{"compound": "hydroxylated (101) face of α-cristobalite SiO2 with 4.9 OH nm⁻² present as single silanols", "system": "band of the antisymmetric deformation of CH3 bonded to Al (8 modes per cell) at the reacting site after the step O-SiMe3* + Al2Me6 → O-Al2Me5* + SiMe4 (earlier: SiMe3(NMe2) binds at O-H and loses NMe2 as HNMe2), slab model with a cell area of 1.6 nm²", "method": "r²SCAN+rVV10", "remark": "such values missed their lab check in r2SCAN+rVV10; the product may have lower forms", "harmonic wavenumber (intensity-weighted mean) [cm-1]": 1455, "harmonic wavenumber with D in place of H [cm-1]": 1052}
{"compound": "amorphous In-Zn oxide (In:Zn = 1:3)", "system": "Zn atom (bonded to 4 O; 3.42 Å from the defect) at interstitial H (charge -1; as a hydroxyl; nearest metals Zn at 2.4 Å, Zn at 2.7 Å, Zn at 2.7 Å, In at 2.8 Å and In at 2.9 Å)", "method": "r²SCAN", "remark": "not checked against measurements; a learned potential made the glass; it may ionize in a larger cell; metals trap two of the electrons, and in HSE06 such forms are almost never as stable as charge +1; includes a lasting rearrangement of the glass; without the cell's charged background, about 0.2 eV higher per unit of positive charge; with the core hole its sign may differ", "initial-state Zn 1s binding-energy shift (relative to its element's mean in the defect-free film) [eV]": 0.24, "initial-state Zn 1s binding-energy shift (relative to the same atom without the defect) [eV]": -0.01}
{"compound": "hydroxylated h-La2O3(0001) (10.0 OH nm⁻²)", "system": "band of the antisymmetric La-O stretch of OH bonded to three La (mixed with the bend of OH bonded to three La; 4 modes per cell), slab model with a cell area of 1.2 nm²", "method": "PBEsol", "remark": "not checked against measurements; one of several forms of this termination; less sure, as it couples to atoms that were held", "infrared intensity (per cell, field normal to the surface) [km/mol]": 11}
{"compound": "BN", "space_group": "F-43m", "system": "B on N's site, net spin 1 μB at charge +1 and 2 μB at charge 0", "method": "HSE06", "remark": "the spin is unsure; such energies were too low in their lab check", "vertical emission energy if radiative (electron capture at charge +1) [eV]": 3.15, "vertical photoionization energy (electron release from charge 0) [eV]": 5.27, "vertical emission energy if radiative (hole capture at charge 0) [eV]": 0.52, "vertical photoionization energy (hole release from charge +1) [eV]": 2.64}